bare Al(111) surface, surface Al atom (bonded to 9 Al, and to Cl of the adsorbate; 0.2 Å above the adsorbate-free surface's top heavy atom; one of 2 alike) beside intact adsorbed SiHCl3, surface concentration Γ = 0.91 nm⁻² / r2SCAN on r2SCAN+rVV10 geometries (remark: partly dissociated, with a bond stretched by over 18%; at best metastable, as a reacted form is lower) / Bader charge on Al in the ground state: 0.58 e / Bader charge on Al in the core-hole state, including the charge of the hole: -0.67 e
AlN(0001) with 3/4 ML of F (1 ML = one per top-layer Al atom), surface Al atom (bonded to F and 3 N; 1.7 Å below the adsorbate-free surface's top heavy atom; one of 2 alike) beside intact adsorbed MoO2Cl2, surface concentration Γ = 1.00 nm⁻² / r2SCAN on r2SCAN+rVV10 geometries (remark: the slab has an unscreened polarization field; a bond of the surface opens) / Bader charge on Al in the ground state: 2.43 e / Bader charge on Al in the core-hole state, including the charge of the hole: 2.78 e / initial-state Al 2p3/2 CLS range over like atoms (max − min): 0.10 eV
amorphous Al2O3 with 7.2 OH per nm², surface Al atom (bonded to 4 O; 3.0 Å below the adsorbate-free surface's top heavy atom) beside reacted Zr(NEtMe)4 (turned into C12H33N4Zr (with H from the slab, on O)), coverage 0.45 per nm² / r2SCAN on r2SCAN+rVV10 geometries (remark: one small patch, and a learned potential made the glass; the surface is metastable, as it has a lower form; other products may be lower) / Bader charge on Al in the ground state: 2.48 e / Bader charge on Al in the core-hole state, including the charge of the hole: 2.94 e